DFT results

compound; symmetry; case; theory; remark; result
Zr(NEtMe)4 adsorbed on W(110), with half a layer of O in threefold hollows (2×1); -; 0.59 intact molecules per nm²; r2SCAN+rVV10; at best metastable, as a reacted form is lower in r2SCAN+rVV10; "net QTAIM charge of the adsorbate 0.33 e; work function shift upon adsorption -1.38 eV"
bare Al(111) surface; -; ordered monolayer of the thiol C6H5F9S (R-SH → RS* + ½ H2, R = 1H,1H,2H,2H-perfluorohexyl), surface density 2.9 molecules per nm², 1 in each cell; optB88-vdW on rev-vdW-DF2 geometries; "not checked against measurements; noisy by about 0.05 eV"; bare-surface work function Φ0 4.20 eV
cubic red copper oxide; Pn3̄m; Cl_O–Cl_O pair, charge -2, atom: Cu with 1 O at 2.09 Å and 6 Cu at 2.41 to 2.69 Å, bonded to the defect's own Cu; PBEsol ΔSCF on r2SCAN geometries; such values missed their lab check, which had only other elements; ΔBE(Cu 2p) vs. defect-free bulk -1.07 eV
magnesium monoxide; -; N_O–Hᵢ pair, charge +1, spin 1/2, about Cs symmetry, nucleus: O with 6 Mg at 2.10 to 2.12 Å, 2.96 Å from the atom with the most spin, mean of 2 alike; hybrid DFT (HSE06); -; "¹⁷O A-tensor eigenvalue of smallest magnitude 1.46 MHz; oxygen-17 hyperfine interaction tensor eigenvalue with the middle absolute value 1.51 MHz; ¹⁷O A-tensor eigenvalue of largest magnitude -5.14 MHz; A_iso^core(¹⁷O) 1.59 MHz"
tetragonal ruthenia; P4₂/mnm; (101) face, rutile structure, 15.3 Å thick slab, O-terminated on both sides, relaxed in a (1×1) surface cell, cleaved between atomic planes 0.99 Å apart, Ru atom 0.74 Å below the topmost atom; DFT (r2SCAN); -; "outward displacement from the ideal bulk position -0.04 Å; lateral displacement relative to the bulk-terminated position 0.13 Å; q_Bader 1.77 e; nearest Ru–O separation 1.855 Å"
amorphous Ga-Zn mixed oxide with a molar Ga-to-Zn ratio of 1:2; -; "Zn atom (with a share of the trapped electrons; neighbours O at 1.90, 2.10 and 2.15 Å; nearest metal Zn at 2.37 Å; 1.97 Å from the defect) at an O vacancy holding one H (charge -1; as H on metal; the missing O was bonded to 4 Zn; nearest metals Zn at 1.8 Å, Zn at 1.8 Å, Zn at 2.0 Å, Zn at 2.2 Å and Ga at 3.1 Å)"; LAK on r2SCAN geometries; "such values missed their lab check; a learned potential made the glass; it may ionize in a larger cell; metals trap two of the electrons, and in HSE06 such forms are almost never as stable as charge +1"; "⁶⁷Zn quadrupolar coupling constant C_Q -31.6 MHz; η (EFG) 0.33"
surface obtained by adding 6.1 H atoms per nm² to bare Cu(111); -; recoil ejection of CuH from the surface, outward kick normal to the surface on all of CuH including shared ligands, 9 Cu-Cu, 1 Cu-H, 2 H-Cu bonds to the surface, Cu 0.94 Å below the highest atom, A = 0.66 nm², T = 0 K; PBEsol on r2SCAN geometries; the same calculation in r2SCAN missed its lab check on differences between elements' cohesive energies; frozen-geometry removal energy E_rem of neutral CuH 5.21 eV
rhombohedral Sb2Te3; R-3m; Ca on Sb's site; DD-RSH-CAM; -; "minimum Ca–Te interatomic distance in charge state -1 3.14 Å; off-center distance of the Ca dopant, charge state -1 0.07 Å"
amorphous Ga-Zn mixed oxide with a molar Ga-to-Zn ratio of 5:1; -; "O atom (bonded to 2 Ga and 1 Zn; 3.76 Å from the defect) at an O vacancy holding one H (charge +1; as H on metal; the missing O was bonded to 2 Ga and 1 Zn; nearest metals Ga at 1.6 Å, Zn at 2.3 Å, Ga at 2.8 Å, Ga at 2.8 Å and Ga at 3.2 Å)"; DFT (r2SCAN); "not checked against measurements; a learned potential made the glass; without the cell's charged background, about 0.2 eV higher per unit of positive charge; with the core hole its sign may differ"; "initial-state ΔBE(O 1s) vs. the O mean in the defect-free film 0.09 eV; defect-induced initial-state shift in the O 1s binding energy of the same atom 0.10 eV"
scission of Si₂H₆* into SiH₃SiH₂* and H* on Si-terminated MnP-type RhSi(011) (cell axes ordered b < a < c); -; -; harmonic transition-state theory on r2SCAN+rVV10//rev-vdW-DF2; "the same calculation in rev-vdW-DF2 missed its lab check on barriers; further bonds break past the saddle"; "log10(kf/s⁻¹) at 200 °C 13.0; log10(kf/s⁻¹) at 300 °C 13.1; log10(kf/s⁻¹) at 400 °C 13.1"
4H-carborundum; -; Sc substituting for Si neighboring vanadium substituting for Si, 4H polytype, charge -1, spin 1/2, on the quasi-cubic site of Si and the quasi-cubic site of Si, about C1 symmetry, nucleus: V with 4 C at 1.88 to 2.00 Å, part of the defect and with the most spin; hybrid DFT (HSE06); "transition-metal guests' couplings missed their lab check; the orbital term is left out, and may be large"; "A(⁵¹V) principal value (smallest in magnitude) 18.9 MHz; ⁵¹V principal hyperfine parameter Aii of intermediate magnitude 32.7 MHz; ⁵¹V HFC tensor eigenvalue with the largest absolute value -250 MHz; core part of the ⁵¹V Fermi-contact hyperfine constant AFC -252 MHz"
(Si, C)-codoped rock-salt AlN with 4.17% of the cations replaced by Si and 4.17% of the anions by C; -; σ = 0, single SQS configuration, Al₄₆Si₂C₂N₄₆; r2SCAN+rVV10; -; "Bader charge of Al (average) 2.54 e; Bader charge of Si (average) 3.11 e; Bader charge of C (average) -3.18 e; Bader charge of N (average) -2.54 e"
amorphous phase of In-Ga-Zn-O with 10:1:1 cation stoichiometry; -; "In atom (bonded to 6 O; to 5 O without the defect; 3.48 Å from the defect) at an O vacancy with one H 2.3 Å away (charge -1; as H on metal; the missing O was bonded to 3 In; the metals nearest to the vacant site are In at 1.5 Å, In at 1.9 Å, In at 2.3 Å, In at 3.1 Å and In at 3.5 Å)"; DFT (r2SCAN); "such values missed their lab check, which had only other elements; a learned potential made the glass; it may ionize in a larger cell; metals trap two of the electrons, and in HSE06 such forms are almost never as stable as charge +1"; "C_Q (e²qQ/h) of ¹¹⁵In 295 MHz; η (EFG) 0.76"
an O vacancy with 2 La in place of 2 Hf beside it near the interface of amorphous HfO2 on monolayer MoS2; -; 1.1 Å into the amorphous HfO2 from interface 1; r2SCAN+rVV10; "one site in one model; the defect moves or rebonds away from this site; a lower structure may be missing; a nearby site is lower; a lower state of another sort isn't counted; not checked against measurements"; passivation reaction energy (negative if exothermic) exchanging atoms with double hcp La and hcp Hf (Fermi level at mid-gap of monolayer MoS2) 2.19 eV
Si–O bond cleavage by aqueous H₂F₃⁻ in the low-k organosilicate cluster model Si(CH₃)₂(OH)-OSi(OH)₃; -; 3 added explicit waters, c(etchant) = 1 mol/L, along the associative path; ωB97M-V/C-PCM//B3LYP-D4; this method missed its lab check; "Δ‡G at 25 °C (greatest increase from the reactants or any preceding local minimum) 68.4 kJ/mol; per-bond log10 TST rate (rate in s⁻¹) for 1 M etchant at T = 25 °C 0.8"
additional Cl atom in a-Ta₅₀N₃₂O₁₈; -; in one cell, at the highest saddle of the easiest endless path, with nearby atoms Ta 2.32, Ta 2.43, N 2.53, N 2.54, Ta 2.68, Ta 2.78 Å away, without zero-point energy; PBEsol on rescaled r2SCAN geometries; "not checked against measurements; a most stable site has a host atom moved to another place, and a lower one may have been missed; for H in metallic glasses such barriers are mostly above the measured ones; a learned potential made the glass"; activation energy of the diffusion coefficient 4.25 eV